* NbTiHf₂N (space group P4/mmm): DFT-PBEsol resistivity times mean free path, ρλ (in the basal plane) 10.67 10⁻¹⁶ Ω m², resistivity times mean free path, ρλ (along c) 12.47 10⁻¹⁶ Ω m², Poisson's ratio (Hill average) 0.280, longitudinal speed of sound in a polycrystal 5.321 km/s, transverse speed of sound in a polycrystal 2.942 km/s, elastic Debye temperature 386.5 K
* Mo (space group Im3̄m), uniaxial strain ∥ [001]: +3%, transverse dimensions constant: DFT (r2SCAN) resistivity times mean free path, ρλ (in the basal plane) 6.475 10⁻¹⁶ Ω m², resistivity times mean free path, ρλ (along c) 6.466 10⁻¹⁶ Ω m², energy relative to the unstrained cell 20.40 meV/atom, uniaxial stress, positive in tension 13.45 GPa
* CuCa₂SrBa (space group P4/mmm): DFT-PBEsol resistivity times mean free path, ρλ (in the basal plane) 26.80 10⁻¹⁶ Ω m², resistivity times mean free path, ρλ (along c) 26.20 10⁻¹⁶ Ω m², Poisson's ratio (Hill average) 0.270, longitudinal speed of sound in a polycrystal 3.327 km/s, transverse speed of sound in a polycrystal 1.869 km/s, elastic Debye temperature 181.0 K
* AlB2-type Zn₂Sc: DFT-PBEsol resistivity times mean free path, ρλ (in the basal plane) 11.57 10⁻¹⁶ Ω m², resistivity times mean free path, ρλ (along c) 6.383 10⁻¹⁶ Ω m², Poisson's ratio (Hill average) 0.231, longitudinal speed of sound in a polycrystal 5.286 km/s, transverse speed of sound in a polycrystal 3.126 km/s, elastic Debye temperature 403.5 K
* Rh₂Pd (space group P3̄m1): DFT (r2SCAN) resistivity times mean free path, ρλ (in the basal plane) 4.056 10⁻¹⁶ Ω m², resistivity times mean free path, ρλ (along c) 5.413 10⁻¹⁶ Ω m²
* Pd₂MgCaGe₂ (space group P3̄m1): DFT-PBEsol resistivity times mean free path, ρλ (in the basal plane) 9.484 10⁻¹⁶ Ω m², resistivity times mean free path, ρλ (along c) 23.46 10⁻¹⁶ Ω m², Poisson's ratio (Hill average) 0.297, longitudinal speed of sound in a polycrystal 4.500 km/s, transverse speed of sound in a polycrystal 2.420 km/s, elastic Debye temperature 304.4 K
* CuPt₂Ti (space group I4/mmm): DFT (r2SCAN) resistivity times mean free path, ρλ (in the basal plane) 18.24 10⁻¹⁶ Ω m², resistivity times mean free path, ρλ (along c) 7.331 10⁻¹⁶ Ω m²
* PdLaCa (space group I4mm): DFT (r2SCAN) resistivity times mean free path, ρλ (in the basal plane) 16.21 10⁻¹⁶ Ω m², resistivity times mean free path, ρλ (along c) 17.98 10⁻¹⁶ Ω m²